First-principles data

We ran r2SCAN+rVV10 on C32H32N2 (P-1) and found that its d$_{NN}$(C–H) is 1.08 Å, its closest C–C contact distance is 1.38 Å and its d$_{NN}$(C–N) is 1.38 Å. When orthorhombic Sc$_4$As$_3$P (Cmmm, no. 65) is calculated with DFT-r2SCAN, the d$_{NN}$(Sc–P) is 2.69 Å and the d$_{NN}$(Sc–As) is 2.72 Å. When rhombohedral SnPbCl$_6$ (R$\bar{3}$, no. 148) is calculated with r2SCAN+rVV10, the d$_{NN}$(Sn–Cl) is 2.45 Å and the d$_{NN}$(Pb–Cl) is 2.91 Å. We ran r2SCAN+rVV10 on triclinic NbS$_2$ICl (P$\bar{1}$, no. 2) and found that its closest S–S contact distance is 2.02 Å, its d$_{NN}$(Nb–S) is 2.47 Å, its d$_{NN}$(Nb–Cl) is 2.57 Å and its d$_{NN}$(Nb–I) is 2.96 Å. We ran r2SCAN+rVV10 on monoclinic C$_{13}$H$_9$BF$_2$N$_2$O (Cc, no. 9) and found that its d$_{NN}$(C–H) is 1.08 Å, its d$_{NN}$(C–N) is 1.34 Å, its closest C–C contact distance is 1.35 Å, its d$_{NN}$(C–O) is 1.35 Å and its d$_{NN}$(B–F) is 1.39 Å. When orthorhombic Ni$_2$LaSi (Cmcm, no. 63) is calculated with DFT-r2SCAN, the d$_{NN}$(Ni–Si) is 2.31 Å and the d$_{NN}$(La–Ni) is 3.02 Å. We ran DFT-r2SCAN on cubic V$_7$Ge (Pm$\bar{3}$, no. 200) and found that its closest V–V contact distance is 2.31 Å and its d$_{NN}$(V–Ge) is 2.66 Å. We ran DFT-r2SCAN on orthorhombic PtNi$_5$ (Amm2, no. 38) and found that its closest Ni–Ni contact distance is 2.39 Å and its d$_{NN}$(Ni–Pt) is 2.55 Å. When La4As2TeSe (P2/m) is calculated with r2SCAN+rVV10, the d$_{NN}$(La–As) is 3.01 Å, the d$_{NN}$(La–Se) is 3.16 Å and the d$_{NN}$(La–Te) is 3.22 Å. We ran DFT-r2SCAN on Mn5Rh6Ge (Immm) and found that its d$_{NN}$(Rh–Ge) is 2.57 Å and its d$_{NN}$(Mn–Rh) is 2.60 Å. When NaCeCuTe3 (Cmcm) is calculated with r2SCAN+rVV10, the d$_{NN}$(Cu–Te) is 2.60 Å, the d$_{NN}$(Ce–Te) is 3.06 Å and the d$_{NN}$(Na–Te) is 3.28 Å. When orthorhombic Ag$_2$CoLa$_5$ (Pbam, no. 55) is calculated with DFT-r2SCAN, the d$_{NN}$(La–Co) is 2.65 Å and the d$_{NN}$(La–Ag) is 3.11 Å. When Rb2CdSnCl6 (R-3) is calculated with r2SCAN+rVV10, the d$_{NN}$(Cd–Cl) is 2.61 Å, the d$_{NN}$(Sn–Cl) is 2.78 Å and the d$_{NN}$(Rb–Cl) is 3.29 Å. When monoclinic UPb$_2$CaS$_6$ (P2$_1$/c, no. 14) is calculated with r2SCAN+rVV10, the d$_{NN}$(U–S) is 2.55 Å, the d$_{NN}$(Ca–S) is 2.77 Å and the d$_{NN}$(Pb–S) is 2.82 Å. We ran DFT-r2SCAN on monoclinic Sn$_2$IrRhNb$_2$ (Pm, no. 6) and found that its d$_{NN}$(Rh–Sn) is 2.66 Å, its d$_{NN}$(Nb–Ir) is 2.67 Å, its d$_{NN}$(Nb–Rh) is 2.67 Å and its d$_{NN}$(Ir–Sn) is 2.68 Å. We ran r2SCAN+rVV10 on monoclinic Pu$_2$PaCs$_3$Se$_6$ (C2/m, no. 12) and found that its d$_{NN}$(Pa–Se) is 2.90 Å, its d$_{NN}$(Pu–Se) is 2.98 Å and its d$_{NN}$(Cs–Se) is 3.57 Å. We ran DFT-r2SCAN on ZrTiPdAu (P4mm) and found that its d$_{NN}$(Ti–Au) is 2.73 Å and its d$_{NN}$(Zr–Pd) is 2.79 Å. When monoclinic IrFr$_3$F$_6$ (C2/m, no. 12) is calculated with DFT-r2SCAN, the d$_{NN}$(Ir–F) is 2.02 Å and the d$_{NN}$(Fr–F) is 2.90 Å. When triclinic C$_{16}$H$_{28}$N$_6$O$_{18}$P$_4$Zn$_2$ (P$\bar{1}$, no. 2) is calculated with r2SCAN+rVV10, the d$_{NN}$(H–O) is 0.98 Å, the d$_{NN}$(N–H) is 1.04 Å, the d$_{NN}$(H–C) is 1.08 Å, the d$_{NN}$(C–O) is 1.25 Å, the d$_{NN}$(N–C) is 1.33 Å and the d$_{NN}$(P–O) is 1.50 Å. When rhombohedral Zn$_2$La$_2$I (R$\bar{3}$m, no. 166) is calculated with r2SCAN+rVV10, the closest Zn–Zn contact distance is 2.55 Å, the d$_{NN}$(La–Zn) is 3.11 Å and the d$_{NN}$(La–I) is 3.44 Å. We ran DFT-r2SCAN on tetragonal RhNiScSi$_3$ (I4/mmm, no. 139) and found that its d$_{NN}$(Ni–Si) is 2.23 Å, its d$_{NN}$(Rh–Si) is 2.36 Å and its d$_{NN}$(Sc–Si) is 2.95 Å. We ran r2SCAN+rVV10 on rhombohedral PtK$_6$As$_2$ (R$\bar{3}$m, no. 166) and found that its d$_{NN}$(Pt–As) is 2.51 Å, its d$_{NN}$(K–As) is 3.25 Å and its closest K–K contact distance is 3.35 Å. We ran r2SCAN+rVV10 on rhombohedral TaHPo$_2$ (R3m, no. 160) and found that its d$_{NN}$(Ta–H) is 2.12 Å, its d$_{NN}$(H–Po) is 2.91 Å and its d$_{NN}$(Ta–Po) is 2.91 Å. When trigonal Pt$_2$LaCaSi$_2$ (P$\bar{3}$m1, no. 164) is calculated with DFT-r2SCAN, the d$_{NN}$(Pt–Si) is 2.39 Å, the d$_{NN}$(Ca–Pt) is 3.21 Å and the d$_{NN}$(La–Si) is 3.27 Å. We ran DFT-r2SCAN on triclinic Cs$_7$Ca$_4$N$_{45}$ (P$\bar{1}$, no. 2) and found that its closest N–N contact distance is 1.16 Å, its d$_{NN}$(Ca–N) is 2.38 Å and its d$_{NN}$(Cs–N) is 3.20 Å. We ran DFT-r2SCAN on orthorhombic Sn$_2$PdBa (Cmcm, no. 63) and found that its d$_{NN}$(Pd–Sn) is 2.70 Å and its d$_{NN}$(Ba–Sn) is 3.63 Å. We ran DFT-r2SCAN on orthorhombic Al$_8$Zn$_3$Y$_3$ (Immm, no. 71) and found that its d$_{NN}$(Zn–Al) is 2.55 Å, its closest Al–Al contact distance is 2.59 Å, its d$_{NN}$(Y–Zn) is 3.09 Å and its d$_{NN}$(Y–Al) is 3.13 Å. When tetragonal InAg$_3$Sr$_2$Sb$_4$ (P$\bar{4}$m2, no. 115) is calculated with r2SCAN+rVV10, the d$_{NN}$(Ag–Sb) is 2.68 Å, the d$_{NN}$(In–Sb) is 2.91 Å and the d$_{NN}$(Sr–Sb) is 3.60 Å. When cubic CuNiTiSc (F$\bar{4}$3m, no. 216) is calculated with DFT-r2SCAN, the d$_{NN}$(Sc–Cu) is 2.69 Å, the d$_{NN}$(Sc–Ni) is 2.69 Å and the d$_{NN}$(Ti–Ni) is 2.69 Å. When hexagonal Ga$_6$In$_2$Mg (P6/mmm, no. 191) is calculated with DFT-r2SCAN, the closest Ga–Ga contact distance is 2.72 Å, the closest In–In contact distance is 2.91 Å and the closest Mg–Mg contact distance is 2.91 Å. When Mg5Pd6Sn (Cmmm) is calculated with DFT-r2SCAN, the d$_{NN}$(Mg–Pd) is 2.73 Å and the d$_{NN}$(Pd–Sn) is 2.76 Å. We ran r2SCAN+rVV10 on triclinic C$_{12}$H$_7$BrN$_2$O$_2$S (P$\bar{1}$, no. 2) and found that its d$_{NN}$(C–H) is 1.08 Å, its d$_{NN}$(C–O) is 1.21 Å, its d$_{NN}$(C–N) is 1.30 Å, its closest C–C contact distance is 1.37 Å, its d$_{NN}$(C–S) is 1.72 Å and its d$_{NN}$(C–Br) is 1.87 Å.